Calculated properties

We ran HSE06 on V5Cu intermetallic (space group C2/m, no. 12) and found that its electronic DOS in a window of about ±0.4 eV centered on the Fermi energy is 0.696 states/eV per atom.
We ran HISS on a thin (101)-oriented layer of RuIrCu intermetallic (roughly 10 angstroms thick) and found that its computed energy gap is 0.0 eV.